First-principles data

wurtzite BeS, under an applied pressure of 8 GPa
functional: HSE06
computed band gap: 4.39 eV
lab value: BeS (F-43m) at ambient pressure: band gap = 5.5 eV

Sr₂TeBr₂ [R-3m], under uniaxial strain of +0.75% in the [0001] direction
functional: LDA
computed band gap: 2.55 eV

Sn₂GeSiO₈ [Cmmm]
functional: B1WC
computed band gap: 3.10 eV

La₂O₃ [Pbcn]
functional: HSE06
computed band gap: 5.40 eV
lab value: La2O3 (P-3m1): band gap = 6.0 eV (approximate)